* Na2VBiO6 (R3): mBJ (remark: doubtful) directional harmonic mean hole mass ⟨1/mh*⟩⁻¹ 2.616 m_0
* Li2Ga2Se3S (Cm), (010) surface, 9.8 Å film: PBE+D3 (remark: doubtful: it includes the strain energy of another functional's geometry) specific surface energy 0.37 J m-2
* cubic CoAg3 (Pm-3m, #221): r2SCAN+rVV10 (remark: doubtful) electronic DOS in a window of about ±0.4 eV centered on the Fermi energy 0.350 states/eV per atom, spin polarization ratio near the Fermi energy -20.37 %
* Al2Cu, (100) film, about 9 Å thick, with In for the outermost Al: PBE (remark: doubtful) work function 4.10 eV
* cubic AgCuNiSn (F-43m, #216): MACE-MPA-0 (machine-learned potential) lowest Γ-point phonon frequency excluding acoustic modes (imaginary reported as negative) 114.3 cm⁻¹
* tetragonal LuFeNiB2C (I-4m2, #119): LDA volume 10.0 Å³/atom
* tetragonal tungstic oxide (P4/nmm, #129): PBEsol ΔHf -2.18 eV per atom; vs experimental value: WO3 (P21/c): formation enthalpy = -200.9 kcal/mol, or -2.178 eV/atom (298 K)
* Ta5Nb3C2N2 (Pm): r2SCAN electronic DOS in a window of about ±0.4 eV centered on the Fermi energy 0.375 states/eV per atom, energy relative to the composition-weighted average of Nb4CN and Ta4CN in their P21/m forms -6.258 meV atom⁻¹
* KCl (potassium chloride), (110) film, ~11 Å thick: RPBE electron affinity (EA) 1.40 eV
* orthorhombic LiSi2N3(1 1 0) (Cmc2_1, #36), 4.6 Å thin film: revTPSS (remark: doubtful: it includes the strain energy of another functional's geometry) specific surface energy 1.74 J m-2
* Ti3CN2 (I4/mmm), (001) surface, 19.1 Å film: RPBE electronic DOS in a window of about ±0.2 eV centered on the Fermi energy 0.348 states/eV per atom
* tetragonal ScAlN2 (P-4m2, #115): PET-OMat-S (machine-learned potential) volume 12.6 Å³/atom